the dissociative attachment process e + AlHFCl → H + AlFCl⁻ in the gas phase was studied in B2GP-PLYP-D3(BJ)//ωB97X-D3(BJ) (remark: not checked against measurements), where its thermodynamic threshold energy at 0 K equals 1.42 eV.
Within HSE06 (relaxed in HSE06), F on O's site in amorphous In-Ga-Zn oxide (In:Ga:Zn = 1:4:1) (at an O site originally bonded to Ga at 1.81 Å, Ga at 1.93 Å, Ga at 1.94 Å, Fermi level at the conduction band minimum, against ½F2 and ½O2) (remark: a learned potential made the glass; not checked against measurements; one site in one model) is found to have a formation energy of the defect in the +1 charge state of -0.19 eV.
the reaction Mo(N(CH3)2)2(NH)* → Mo(N(CH3)2)2N* + H* on Mo/N-terminated β-Mo2N(001) was studied in rev-vdW-DF2, where its N-H bond length in the transition state (breaking bond) equals 1.38 Å, its magnitude of the imaginary frequency at the transition state in the rigid-slab approximation equals 1240 cm-1, its Bader charge on the adsorbate in the transition state (net) equals -0.80 e and its change in forward activation energy on including zero-point energy equals -0.16 eV.
Within LAK, CaRh2Ge2 (No. 139) (remark: not checked against measurements) is found to have a total Fermi surface area, summed over both spins of 16.6 Å⁻², a ⟨v_F⟩ of 7.33 ×10⁵ m/s and a DOS at E_F of 0.264 states/(eV atom).